DFT results

We ran LDA on B1 Ga3 In2 N6 (P-6) (remark: doubtful: it includes the strain energy of another functional's geometry) and found that its energy of mixing from InB2N3 and InGa2N3 in the P63/mcm structure is 98.50 meV/atom.